DFT results

formula; symmetry; theory; result
PbIr2Th2; #65; PBEsol; "density 14.62 g/cm³; states at Fermi level 0.53 per eV per atom"
UBa2O5; #62; r²SCAN; "density 7.00 g/cm³; energy above competing phases 44 meV/atom; cohesive energy 6.30 eV/atom"
LiSi2As3; #9; r²SCAN; "density 3.73 g/cm³; energy above competing phases 32 meV/atom; cohesive energy 3.52 eV/atom"
NaAs4O6Br; #191; r2SCAN+rVV10; "density 4.03 g/cm³; energy above competing phases 38 meV/atom; cohesive energy 4.02 eV/atom"
PaSiSe; P4/nmm; r²SCAN; "density 8.66 g/cm³; energy above competing phases 56 meV/atom; cohesive energy 5.58 eV/atom; states at Fermi level 0.84 per eV per atom"
B4AsP3; #121; r²SCAN; "density 3.61 g/cm³; energy above competing phases 13 meV/atom; cohesive energy 5.11 eV/atom"
KGeSiH; #156; r2SCAN+rVV10; "density 2.89 g/cm³; energy above competing phases -3 meV/atom; cohesive energy 3.23 eV/atom"
IrBaSi; #129; PBE; "density 6.97 g/cm³; energy above competing phases -27 meV/atom; cohesive energy 5.33 eV/atom; states at Fermi level 0.74 per eV per atom"
Ni2SbTe2; #38; r²SCAN; "density 7.72 g/cm³; energy above competing phases 40 meV/atom; cohesive energy 3.50 eV/atom; states at Fermi level 0.55 per eV per atom"
Ir2ZnSe4; #227; r²SCAN; "density 8.79 g/cm³; energy above competing phases 24 meV/atom; cohesive energy 4.17 eV/atom"
Ca3Li2S4; #15; r²SCAN; "density 2.29 g/cm³; energy above competing phases 117 meV/atom; cohesive energy 4.38 eV/atom"
BaSc2Sn2; I4/mmm; r²SCAN; "density 4.93 g/cm³; energy above competing phases 88 meV/atom; cohesive energy 4.01 eV/atom; states at Fermi level 0.20 per eV per atom"